DFT results

Q: What does r2SCAN give for the (110) facet of Al16Pd7Sc6 (space group No. 225)?
A: The surface energy is 1.46 J/m2.

Task: estimate the r2SCAN+rVV10 result for InAlS3 (space group P61).
Answer: net moment 0.00 μB/atom

In the lab, InAs (F-43m) shows a band gap of 0.36 eV (zinc blende).
Task: estimate the evGW0 result for InAs.
Answer: calculated band gap 0.38 eV

Task: estimate the r2SCAN result for BiPd6Sc (space group No. 123).
Answer: energy of formation -0.56 eV/atom